{"formula": "ZrIn₂Al", "sg": "I4/mmm", "case": "neutral Al interstitial, 36-atom supercell", "xc": "DFT-r2SCAN", "density of states within about 0.4 eV of the Fermi level [states/eV per atom]": 0.258}
{"formula": "Pt₃TaTeSe₇", "case": "neutral Te-on-Pt antisite defect (next to 4 Se and 2 Te) in a sheet, 36-atom supercell", "xc": "DFT-r2SCAN", "density of states within about 0.4 eV of the Fermi level [states/eV per atom]": 0.307}
{"formula": "Mg₂Rh", "sg": "P6̄2m", "case": "substitutional Li on the Mg site (12-fold site), on 1 of 18 sublattice sites", "xc": "DFT-PBEsol", "density of states within about 0.4 eV of the Fermi level [states/eV per atom]": 0.370}
{"formula": "Ti2Ir2Co2ZnIn", "sg": "P-4m2", "xc": "DFT-r2SCAN", "density of states within about 0.4 eV of the Fermi level [states/eV per atom]": 0.403, "spin polarisation near the Fermi level [%]": 31.62, "largest spin moment on one atom [μB]": 1.249}
{"formula": "Cu3SbSe4", "sg": "I-42m", "case": "Ga substituting for Cu (site 2 of 2), 1 in 12", "xc": "DFT-r2SCAN", "density of states within about 0.4 eV of the Fermi level [states/eV per atom]": 0.371}
{"formula": "CaNi₂O₅", "sg": "Pmmn", "case": "substitutional Pt on the Ni site, on 1 of 8 sublattice sites", "xc": "vdW-DF-C09", "density of states within about 0.4 eV of the Fermi level [states/eV per atom]": 0.533, "spin polarisation near the Fermi level [%]": -13.18, "net spin moment of the cell [μB]": 5.402, "largest spin moment on one atom [μB]": 0.641}
{"formula": "Ba₃Hf₃As₂P₄", "sg": "P1̄", "xc": "DFT (LDA)", "density of states within about 0.4 eV of the Fermi level [states/eV per atom]": 0.224}
{"formula": "TaW3S7Se", "sg": "Pm", "case": "neutral Se-on-S antisite (site 2 of 7), 24-atom cell", "xc": "GFN1-xTB (tight binding)", "density of states within about 0.4 eV of the Fermi level [states/eV per atom]": 0.409}
{"formula": "Ru₃Rh₂CoAl₆", "sg": "C2/m", "xc": "DFT-HSE06", "density of states within about 0.4 eV of the Fermi level [states/eV per atom]": 0.218}
{"formula": "TiCo2Ni", "sg": "P4/mmm", "case": "neutral Ti-on-Ni antisite, 32-atom cell", "xc": "DFT-PBEsol", "density of states within about 0.4 eV of the Fermi level [states/eV per atom]": 0.995, "spin polarisation near the Fermi level [%]": -30.78, "net spin moment of the cell [μB]": 8.302, "largest spin moment on one atom [μB]": 0.619}
{"formula": "NiAgCu₂In₈", "sg": "C222", "case": "substitutional Cd on the Cu site (next to 8 In and 2 Ni), on 1 of 6 sublattice sites", "xc": "DFT-PBEsol", "density of states within about 0.4 eV of the Fermi level [states/eV per atom]": 0.389}
{"formula": "Ta3W2", "sg": "I4/mmm", "case": "Mo substituting for W, 1 in 10", "xc": "HSE12s", "density of states within about 0.4 eV of the Fermi level [states/eV per atom]": 0.796}